Computed values

According to rev-vdW-DF2, the dissociation of adsorbed MoO2Cl2 into adsorbed MoO2Cl and Cl on Si-precovered Mo(321) (5.4 Si atoms per nm²) (1.11 nm² surface supercell) (remark: the barrier may be too high, as the path starts above the reactants' lowest state) has a d(Mo–Cl) at the transition state for the bond being cleaved of 2.95 Å, an absolute value of the transition-state imaginary frequency, frozen slab of 72 1/cm, a net charge on the adsorbate at the saddle point (Bader partitioning) of -1.86 e and a ZPE difference between transition state and initial state of -0.03 eV.